Simulation summary

Ga5AlPN2As3 (Pm, #6) by SCAN (remark: doubtful: it includes the strain energy of another functional's geometry) => ΔH_mix relative to Ga5AlP3As3 (Pm) and Ga5AlN3As3 (Pm) 72.39 meV atom⁻¹